Simulation summary

cyclo-C(CCH)CCHCHCH adsorbed on the Ni/Si-terminated NiSi(111) surface by rev-vdW-DF2 -> net Bader charge of the adsorbate -2.68 e, work function shift on adsorption at 1 adsorbate per 1.16 nm² -0.28 eV, wavenumber of the stiffest harmonic adsorbate mode 3137 cm⁻¹
low quartz (silica), P–N defect pair (P_Si–N_O), charge +1, spin 1/2, about C1 symmetry, nucleus: P with 3 O at 1.53 Å and 1 N at 1.62 Å, part of the defect, 1.62 Å from the atom with the most spin by DD-PBE0 on HSE06 geometries (remark: the isotropic part lacks core polarization) -> ³¹P Fermi contact hyperfine constant -106 MHz, b(³¹P) (A∥ = a + 2b) 2.17 MHz
(21-31) twin in hcp Ru doped with N at the boundary, one solute per 0.93 nm² of boundary area by RPBE (remark: the same calculation in r2SCAN missed its lab check) -> energy change on moving the solute from an interstitial site in bulk Ru to the most stable segregation site -1.59 eV
Ta6S (P-1, triclinic), after r2SCAN structural relaxation, unit cell with a < c < b by PBEsol + Boltzmann transport with a constant mean free path (remark: the same calculation in r2SCAN missed its lab check; the mean Hall coefficient's sign depends on the scattering that is assumed) -> direction-averaged ordinary low-field Hall coefficient R_H at 295 K (negative for electrons) 0.731 ×10⁻¹⁰ m³/C